Calculated properties

We ran r²SCAN on an In atom (bonded to 5 O; 3.52 Å from the defect) at an O vacancy holding one H (charge -1; as H on metal; the missing O was bonded to 2 In and 1 Ga; nearest metals Ga at 1.8 Å, In at 2.2 Å, In at 2.5 Å, Ga at 3.2 Å and In at 3.5 Å) in a-InGaZnO4 at a low density of 5.24 g/cm³ (remark: not checked against measurements; a learned potential made the glass; metals trap two of the electrons, and in HSE06 such forms are almost never as stable as charge +1; includes a lasting rearrangement of the glass; without the cell's charged background, about 0.2 eV higher per unit of positive charge; with the core hole its sign may differ) and found that its In 1s binding energy shift without final-state effects, relative to the In average in the defect-free film is 0.37 eV and its In 1s BE shift (initial state only, same atom, defective minus pristine) is 0.09 eV. We ran r²SCAN on an In atom (bonded to 5 O; 3.58 Å from the defect) at an O vacancy holding two H (charge +2; as one H on metal and a hydroxyl; the missing O was bonded to 4 In; nearest metals In at 2.1 Å, In at 2.5 Å, In at 2.8 Å, In at 2.9 Å and In at 3.5 Å) in amorphous In2O3 (remark: not checked against measurements; a learned potential made the glass; without the cell's charged background, about 0.2 eV higher per unit of positive charge; with the core hole its sign may differ) and found that its In 1s binding energy shift without final-state effects, relative to the In average in the defect-free film is 0.16 eV and its In 1s BE shift (initial state only, same atom, defective minus pristine) is 0.01 eV. When an In atom (bonded to 6 O; to 5 O without the defect; 3.94 Å from the defect) at an O vacancy (charge +2; the missing O was bonded to 1 In, 1 Ga and 2 Zn; nearest metals Zn at 1.9 Å, In at 2.4 Å, Zn at 2.8 Å, Ga at 2.8 Å and Ga at 3.6 Å) in amorphous multicomponent oxide with In, Ga and Zn cations in a mole ratio of 2:1:1 is calculated with r²SCAN (remark: not checked against measurements; a learned potential made the glass; includes a lasting rearrangement of the glass; without the cell's charged background, about 0.2 eV higher per unit of positive charge; with the core hole its sign may differ), the In 1s binding energy shift without final-state effects, relative to the In average in the defect-free film is -0.01 eV and the In 1s BE shift (initial state only, same atom, defective minus pristine) is -0.31 eV. When an In atom (bonded to 5 O; to 4 O without the defect; 2.52 Å from the defect) at interstitial H (charge +1; as a hydroxyl; nearest metals In at 2.5 Å, In at 2.7 Å, Zn at 2.7 Å, In at 2.9 Å and In at 3.1 Å) in amorphous multicomponent oxide with In, Ga and Zn cations in a mole ratio of 10:1:1 is calculated with r²SCAN (remark: not checked against measurements; a learned potential made the glass; without the cell's charged background, about 0.2 eV higher per unit of positive charge; with the core hole its sign may differ), the In 1s binding energy shift without final-state effects, relative to the In average in the defect-free film is 0.21 eV and the In 1s BE shift (initial state only, same atom, defective minus pristine) is 0.30 eV. We ran r²SCAN on an In atom (bonded to 5 O; 3.35 Å from the defect) at an O vacancy (charge +2; the missing O was bonded to 1 In, 1 Ga and 1 Zn; nearest metals Zn at 2.2 Å, In at 2.2 Å, Ga at 2.3 Å, Zn at 3.3 Å and In at 3.4 Å) in amorphous In-Ga-Zn oxide (In:Ga:Zn = 4:2:3) (remark: not checked against measurements; a learned potential made the glass; without the cell's charged background, about 0.2 eV higher per unit of positive charge; with the core hole its sign may differ) and found that its In 1s binding energy shift without final-state effects, relative to the In average in the defect-free film is 0.01 eV and its In 1s BE shift (initial state only, same atom, defective minus pristine) is -0.24 eV. When an In atom (bonded to 4 O; 3.24 Å from the defect) at interstitial H (charge +1; as a hydroxyl; nearest metals Zn at 2.6 Å, In at 2.7 Å, In at 2.7 Å, In at 2.9 Å and Zn at 2.9 Å) in amorphous multicomponent oxide with In, Ga and Zn cations in a mole ratio of 5:1:6 is calculated with r²SCAN (remark: not checked against measurements; a learned potential made the glass; without the cell's charged background, about 0.2 eV higher per unit of positive charge; with the core hole its sign may differ), the In 1s binding energy shift without final-state effects, relative to the In average in the defect-free film is 0.15 eV and the In 1s BE shift (initial state only, same atom, defective minus pristine) is 0.12 eV.